PBEsol run on hexagonal Zr₄InN₂S (P6̄m2, hexagonal), on the lattice of Zr4InC2S finished: resistivity from phonons at 300 K (in the basal plane) = 25.87 μΩ cm, resistivity from phonons at 300 K (along c) = 81.86 μΩ cm, electron-phonon coupling constant λ = 0.422, electrons' mean free path at 300 K = 5.745 nm
RPA@r²SCAN run on orthorhombic HfReB₂ (Amm2, orthorhombic) finished: formation energy = -0.56 eV per atom
r2SCAN run on orthorhombic BaSrZnP₂ (Cmc2₁, orthorhombic) finished: lowest optical phonon at the zone centre (negative if imaginary) = 61.82 cm⁻¹, mean lattice thermal conductivity at 300 K = 1.328 W/(m K), mean lattice thermal conductivity at 300 K with a single isotope of each element = 1.333 W/(m K)
PBEsol run on hexagonal HfCoP (P6̄m2, hexagonal) finished: bulk modulus = 202 GPa